Task: estimate the DFT (PBEsol) result for ScCo$_{2}$Sn (P4/mmm).
Answer: bulk modulus 148 GPa

Q: What does DFT (PBEsol) give for La$_{3}$Te$_{2}$S (P$\bar{3}$m1)?
A: The bulk modulus is 69 GPa.

Task: estimate the hybrid DFT (HSE06) result for Ir$_{2}$AuZn$_{3}$ (P2/m).
Answer: bulk modulus 191 GPa

Q: What does SevenNet-0+D3(BJ) (machine-learned potential) give for Cd2HgO3 (Cc)?
A: The bulk modulus is 89 GPa.

Task: estimate the SevenNet-0 (machine-learned potential) result for CdHg$_{2}$Zn$_{2}$Te$_{5}$ (R3m).
Answer: bulk modulus 36 GPa

Task: estimate the PET-MAD-S 1.6 (machine-learned potential) result for Cs4Pb4I3Cl9 (Pm).
Answer: bulk modulus 15 GPa

Q: What does PET-OMat-S (machine-learned potential) give for CuGaAl (P4/nmm)?
A: The bulk modulus is 85 GPa.

Task: estimate the MACE-MPA-0 (machine-learned potential) result for La$_{4}$Co$_{2}$ZnCd$_{2}$ (Pm).
Answer: bulk modulus 46 GPa

Task: estimate the DFT (PBEsol) result for RuPt$_{2}$Au (R$\bar{3}$m).
Answer: bulk modulus 260 GPa

Q: What does Stillinger-Weber (force field) give for Zn6S5Se (C222)?
A: The bulk modulus is 78 GPa.

Task: estimate the PET-MAD-S 1.6 (machine-learned potential) result for Au$_{2}$Ag$_{3}$In$_{2}$ (C2/m).
Answer: bulk modulus 78 GPa

Task: estimate the DFT (r2SCAN) result for PtCu$_{5}$ (P4/mmm).
Answer: bulk modulus 138 GPa

Q: What does DFT (PBEsol) give for Ti$_{8}$Ni$_{2}$CuAg (I4/mmm)?
A: The bulk modulus is 142 GPa.

Q: What does rVV10 give for HfZr$_{2}$Se$_{3}$Te$_{3}$ (Cm)?
A: The bulk modulus is 29 GPa.

Q: What does DFT (PBEsol) give for NbCrB$_{8}$ (C2/m)?
A: The bulk modulus is 267 GPa.

Q: What does DFT (PBEsol) give for Zr$_{2}$TaSi$_{2}$ (P4/mbm)?
A: The bulk modulus is 168 GPa.

Q: What does PET-OMat-S (machine-learned potential) give for SrCa$_{3}$Au$_{2}$Zn$_{6}$ (Pm)?
A: The bulk modulus is 44 GPa.

Q: What does PET-MAD-S 1.6+D3(BJ) (machine-learned potential) give for In$_{3}$PAs$_{2}$ (I$\bar{4}$m2)?
A: The bulk modulus is 60 GPa.

Task: estimate the PET-OMAD-S (machine-learned potential) result for ZrPtPdIn (F$\bar{4}$3m).
Answer: bulk modulus 157 GPa

Q: What does PET-OMat-S (machine-learned potential) give for Co$_{2}$PdSi$_{2}$ (P4/mbm)?
A: The bulk modulus is 202 GPa.

Task: estimate the PET-OMat-S (machine-learned potential) result for Ta$_{3}$Se$_{12}$I (P4/mnc).
Answer: bulk modulus 14 GPa

Q: What does DFT (PBEsol) give for Zr$_{3}$NbFe$_{4}$P$_{4}$ (Pm)?
A: The bulk modulus is 230 GPa.

Task: estimate the DFT (PBEsol) result for AgCu$_{2}$Zn$_{3}$ (P4/mmm).
Answer: bulk modulus 128 GPa

Task: estimate the PET-MAD-S 1.6 (machine-learned potential) result for Fr3RbCu3Ag (Fmmm).
Answer: bulk modulus 13 GPa

Q: What does PET-OMat-S (machine-learned potential) give for Rh$_{2}$AsBi (P2$_{1}$/c)?
A: The bulk modulus is 111 GPa.

Task: estimate the PET-OMAD-S (machine-learned potential) result for SrMg$_{2}$Ag$_{4}$ (I4/mmm).
Answer: bulk modulus 55 GPa

Q: What does DFT (PBEsol) give for TiW$_{2}$NbO$_{8}$ (Cmmm)?
A: The bulk modulus is 273 GPa.

Task: estimate the EAM (force field) result for ZrPd$_{2}$Al$_{5}$ (I4/mmm) (remark: doubtful: it relaxed to a cell whose proportions differ from the given one's by over 8%).
Answer: bulk modulus 94 GPa

Task: estimate the DFT (r2SCAN) result for TaNb$_{5}$Ga$_{2}$N$_{2}$ (Amm2).
Answer: bulk modulus 223 GPa

Q: What does DFT (LDA) give for Ti2SiAsTe2 (P-4m2)?
A: The bulk modulus is 58 GPa.

Q: What does DFT (PBEsol) give for RhCo$_{4}$Pt$_{3}$ (C2/m)?
A: The bulk modulus is 255 GPa.

Q: What does DFT (PBEsol) give for Ca$_{3}$LaAl$_{8}$ (R3m)?
A: The bulk modulus is 62 GPa.